According to GGA-PBEsol, B2 IrAl (-0.75% strain applied along the [001] axis) has a strain energy E_s of 0.773 meV per atom and a stress along the uniaxial loading direction (positive for tension) of -2.228 GPa. According to PET-OMat-S (machine-learned potential), Co4Pt3Mn2 (C2/m, No. 12) (-3.6% (001) biaxial strain, out-of-plane dimension fixed) has a strain energy E_s of 14.17 meV per atom and a mean in-plane normal stress in the tension-positive convention of 2.130 GPa. At the MACE-MPA-0 (machine-learned potential) level, Sc6Mn3AlGa2C3 (C2/m, No. 12) (-1.6% strain applied along the [100] axis) shows a strain energy E_s of 1.684 meV per atom and a stress along the uniaxial loading direction (positive for tension) of -2.221 GPa. According to r²SCAN+D3(BJ), LuHI2 (P6_3/mmc, No. 194) (+1.6% strain applied along the [11-20] axis) has a strain energy E_s of 1.469 meV per atom and a stress along the uniaxial loading direction (positive for tension) of 1.246 GPa. According to PET-MAD-S 1.6 (machine-learned potential), Cd3In2Al (Cmmm, No. 65) (biaxial ε_∥ = -2.4%, (001) plane) has a strain energy E_s of 3.479 meV per atom and a mean in-plane normal stress in the tension-positive convention of -1.009 GPa. According to r²SCAN, Cu2AuGaSe4 (I-42m, No. 121) (biaxial ε_∥ = +2%, (100) plane) has a strain energy E_s of 1.474 meV per atom and a mean in-plane normal stress in the tension-positive convention of 0.644 GPa. At the rev-vdW-DF2 level, BiNS2F6 (Cmmm, No. 65) ([100], [010] shear strain component = +1.5%) shows a strain energy E_s of 0.015 meV per atom and a shear stress of 0.022 GPa. At the PET-OMAD-S (machine-learned potential) level, SrCaF4 (P4/mmm) (-3% biaxial strain in the (001) plane) shows a strain energy E_s of 13.30 meV per atom and a mean in-plane normal stress in the tension-positive convention of -5.081 GPa. According to r²SCAN, CsRbLi2Br4 (Imm2) (+1.2% shear strain between [100] and [010]) has a strain energy E_s of 0.076 meV per atom and a shear stress of 0.065 GPa. At the GGA-PBEsol level, CuScSeTe (R3m) (-3% uniaxial strain along [11-20]) shows a strain energy E_s of 3.017 meV per atom and a stress along the uniaxial loading direction (positive for tension) of -1.132 GPa. According to r²SCAN, Au2CuAgIn4Te8 (Amm2, No. 38) (biaxial ε_∥ = +2%, (001) plane) has a strain energy E_s of 3.554 meV per atom and a mean in-plane normal stress in the tension-positive convention of 0.864 GPa. According to PET-OMat-S (machine-learned potential), RbKCl2F12 (R-3, No. 148) (biaxial ε_∥ = -1%, (11-20) plane) has a strain energy E_s of 0.341 meV per atom and a mean in-plane normal stress in the tension-positive convention of -0.333 GPa. At the GGA-PBEsol level, MgHg5Te6 (P3m1, No. 156) (+1.5% strain applied along the [11-20] axis) shows a strain energy E_s of 0.775 meV per atom and a stress along the uniaxial loading direction (positive for tension) of 0.509 GPa. According to GGA-PBEsol, In2Al4P3Sb3 (P3m1) (-3% biaxial strain in the (0001) plane, other dimensions held) has a strain energy E_s of 22.80 meV per atom and a mean in-plane normal stress in the tension-positive convention of -4.696 GPa. At the r²SCAN+D3(BJ) level, ZrSn2S4Se2 (C2/m) (+1.5% biaxial strain in the (001) plane) shows a strain energy E_s of 4.610 meV per atom and a mean in-plane normal stress in the tension-positive convention of 2.052 GPa. At the r²SCAN level, LiAgCu4Ga2S8 (Amm2, No. 38) (+2% (010) biaxial strain, out-of-plane dimension fixed) (remark: doubtful) shows a strain energy E_s of 6.898 meV per atom. At the MEAM (force field) level, Fe7Pt (Cmmm, No. 65) (biaxial ε_∥ = +2%, (010) plane) (remark: doubtful: it relaxed to a cell whose proportions differ from the given one's by over 8%) shows a strain energy E_s of 8.618 meV per atom and a mean in-plane normal stress in the tension-positive convention of 5.360 GPa. At the SevenNet-l3i5 (machine-learned potential) level, In2F3 (C2/m, No. 12) (biaxial ε_∥ = +0.75%, (001) plane) shows a strain energy E_s of 0.306 meV per atom and a mean in-plane normal stress in the tension-positive convention of 0.326 GPa. At the MACE-MPA-0 (machine-learned potential) level, MgCu2SiSe4 (Pmn21) (+4.5% biaxial strain in the (010) plane, other dimensions held) shows a strain energy E_s of 32.55 meV per atom and a mean in-plane normal stress in the tension-positive convention of 4.629 GPa. At the GGA-PBEsol level, RhSnTe (P2_1/c, No. 14) (biaxial ε_∥ = -3%, (010) plane) shows a strain energy E_s of 27.11 meV per atom and a mean in-plane normal stress in the tension-positive convention of -6.762 GPa. According to r²SCAN, Ta3NbO10 (P1, No. 1) (-1.5% strain applied along the [100] axis) has a strain energy E_s of 1.574 meV per atom and a stress along the uniaxial loading direction (positive for tension) of -2.541 GPa. At the SevenNet-0 (machine-learned potential) level, HfZr2PtAu2Al3 (Amm2) (-1.5% biaxial strain in the (001) plane) shows a strain energy E_s of 2.348 meV per atom and a mean in-plane normal stress in the tension-positive convention of -1.265 GPa. According to GGA-PBEsol, Fe5CoNi2 (I4/mmm, No. 139) (biaxial ε_∥ = -1%, (001) plane) (remark: doubtful) has a strain energy E_s of 2.179 meV per atom. According to CHGNet 0.3.0 (machine-learned potential), La2Ni4InSi3 (P-4m2, No. 115) (-3% strain applied along the [100] axis) has a strain energy E_s of 2.077 meV per atom and a stress along the uniaxial loading direction (positive for tension) of -1.376 GPa.